{"compound": "monoclinic benzene (C6H6)", "space_group": "P21/c", "system": "at 4 GPa", "method": "r²SCAN+D3(BJ)", "CBM effective mass [m₀]": 1.01}
{"compound": "ZrS2O6", "space_group": "P-3m1", "method": "GW (G0W0@r²SCAN)", "computed direct band gap [eV]": 6.222}
{"compound": "TaNb5P6", "space_group": "R3", "method": "DFT (r2SCAN)", "heat of formation [eV/atom]": -0.26}
{"compound": "Si3N", "space_group": "Cmmm", "system": "at 1.5 GPa", "method": "r²SCAN+rVV10", "a-axis length [Å]": 6.693, "b-axis lattice constant [Å]": 11.55, "c-axis length [Å]": 5.645, "density ρ [g/cm3]": 1.496, "avg. NN distance r_NN [Å]": 1.938, "smallest first-neighbour distance of nitrogen [Å]": 1.113}
{"compound": "ZnGeO3", "space_group": "Amm2", "method": "SevenNet-0 (machine-learned potential)", "bulk modulus K [GPa]": 86}
{"compound": "Hf2VSi2Ge", "space_group": "Cmmm", "method": "PBEsol+DMFT", "largest screened d-shell local moment in the paramagnetic phase [Bohr magnetons]": 0.534, "largest instantaneous d-electron local moment [Bohr magnetons]": 1.898, "quasiparticle mass renormalization": 1.240}
{"compound": "MnAuCoGe", "space_group": "F-43m", "method": "DFT (r2SCAN)", "magnetic moment per atom [μ_B/atom]": 1.55}
{"compound": "TaCu5", "space_group": "P-62m", "method": "MACE-MPA-0 (machine-learned potential)", "lowest optical-branch frequency at the BZ center (negative for an imaginary mode) [cm^-1]": 90.80}
{"compound": "AuSbSe", "space_group": "C2/m", "system": "at 6 GPa", "method": "DFT (r2SCAN)", "average volume per atom [Å^3/atom]": 23.2}
{"compound": "ordered Cd0.75Zn0.25S0.25Se0.75", "space_group": "P3m1", "system": "+1.5% uniaxial strain along [1-100], other dimensions held", "method": "MACE-MPA-0 (machine-learned potential)", "strain energy per atom [meV per atom]": 1.122, "longitudinal stress in uniaxial tension (+) or compression (−) [GPa]": 0.862}
{"compound": "Mg3In2Sn3", "space_group": "Immm", "method": "DFT (PBEsol)", "electronic density of states near the Fermi level (within about 0.2 eV) [states/eV per atom]": 0.415}
{"compound": "AgTlVF6", "space_group": "F-43m", "system": "-4.5% biaxial strain in the (111) plane, other dimensions held", "method": "PET-OMat-S (machine-learned potential)", "strain energy per atom [meV per atom]": 21.13, "average in-plane stress (tensile positive) [GPa]": -4.642}
{"compound": "TaFe2Al", "space_group": "P4/mmm", "method": "PET-OMat-S (machine-learned potential)", "bulk modulus K [GPa]": 207}
{"compound": "RuNi2Si4", "space_group": "R-3m", "method": "DFT-LDA", "average volume per atom [Å^3/atom]": 13.0}
{"compound": "Cd5S4Se", "space_group": "I4/m", "system": "+1% uniaxial strain along [001]", "method": "hybrid DFT (HSE06)", "lowest photon energy hν with α ≥ 10 μm⁻¹ [eV]": 3.165, "spectral reflectance at 589 nm [%]": 24.84, "589 nm refractive index": 2.987, "extinction coefficient at 589 nm": 0.004, "193 nm refractive index": 1.658, "extinction coefficient at 193 nm": 1.991}
{"compound": "Nb3Ni2Si3Ge", "space_group": "Cm", "method": "r²SCAN+rVV10", "average volume per atom [Å^3/atom]": 14.1}
{"compound": "In2TeS4", "space_group": "C2/m", "method": "r²SCAN+D3(BJ)", "a-axis length [Å]": 12.16, "b-axis lattice constant [Å]": 3.900, "c-axis length [Å]": 9.194, "density ρ [g/cm3]": 4.442, "avg. NN distance r_NN [Å]": 2.481, "conventional-cell β [deg]": 123.7}
{"compound": "ordered NbGa0.75Al0.25", "space_group": "Pmm2", "method": "DFT (r2SCAN)", "bulk modulus K [GPa]": 164}
{"compound": "UPdGe", "space_group": "P-62m", "method": "hybrid DFT (HSE06)", "magnetic moment per atom [μ_B/atom]": 0.93}
{"compound": "Ni5Bi3In4", "space_group": "P3m1", "method": "DFT (PBEsol)", "heat of formation [eV/atom]": 0.06}
{"compound": "Ca2Ag2ZrSe4S", "space_group": "Cm", "method": "hybrid DFT (HSE06)", "average distance from the Ca site to its 7 nearest neighbors [Å]": 3.069}
{"compound": "EuPtGe3", "space_group": "I4mm", "system": "+0.75% shear strain between [100] and [001]", "method": "DFT (r2SCAN)", "electronic density of states near the Fermi level (within about 0.2 eV) [states/eV per atom]": 0.561, "spin polarisation of the electronic states near the Fermi level [%]": 45.71, "maximum spin magnetic moment on a single atom [Bohr magnetons]": 6.469}
{"compound": "NiCu2Sn4", "space_group": "C2/m", "method": "DFT (PBEsol)", "Debye temperature from elastic constants [K]": 274.2}
{"compound": "ordered Sn2PbS0.5Te2.5", "space_group": "P3m1", "system": "-1.5% uniaxial strain along [11-20]", "method": "mBEEF", "average volume per atom [Å^3/atom]": 31.8}